1. Ag3Cu in P4/nmm, #129, Au at the Cu position (Au_Cu), 12.5% Au substitution: WC density of states within about 0.4 eV of the Fermi level 0.292 states/eV per atom
2. SrAuCuGe2 in I-4m2: optB88-vdW density of states within about 0.4 eV of the Fermi level 0.324 states/eV per atom